## a-SiO2 (4.1 OH/nm²), reaction [C5H9O2]* + MoCl5 → Cl* + [C5H9O2]MoCl4 at a full inhibitor layer of pivalic acid (bound by tBuCOOH + OH* → C5H9O2* + H2O; 2.8 per nm²), slab cell with a surface area of 1.45 nm²
rev-vdW-DF2//r2SCAN+rVV10 results
remark: not checked against measurements; an unconfirmed saddle; one patch of a glass that a learned potential made; the slab has a lower form
transition-state energy (relative to the separated reactants): 0.17 eV
activation barrier (from the adsorbed state): 0.93 eV